Ni-Ag-Cu-Al compound NiAgCu2Al6 (P3m1) by LDA → DOS near E_F (about ±0.2 eV) 0.286 states/eV per atom
TaMo3S3Se5 (P3m1), neutral Se-on-Mo antisite (site 2 of 3), 36-atom cell by rMS-RPBEl → DOS near E_F (about ±0.4 eV) 0.304 states/eV per atom
wolframite-type InVO4, (001) facet, 9.8 Å thick film by PBEsol+U → calculated smallest valence-to-conduction band gap at the same k-point 2.079 eV
In2STe2 (Imm2) by r2SCAN → ΔE_f -0.5 eV per atom
Ge5SSe3Te (R3m), (11-20) facet, 5.9 Å thick film by BLYP (remark: doubtful: it includes the strain energy of another functional's geometry) → surface formation energy 0.2 J/m²
CaC6 (calcium carbide) (R-3m) by PBEsol → ΔE_f -0.1 eV per atom
Sc-Pt-Ga compound ScPt3Ga3 (R-3) by r²SCAN+rVV10 → DOS near E_F (about ±0.4 eV) 0.265 states/eV per atom
Cu2AlBSe4 (I-4), (100) facet, 8.1 Å thick film by HISS+SOC (remark: doubtful: the cells may differ in a second way, such as a distortion that only some of them made, so their differences needn't come from the stated change) → electron affinity (EA) 3.9 eV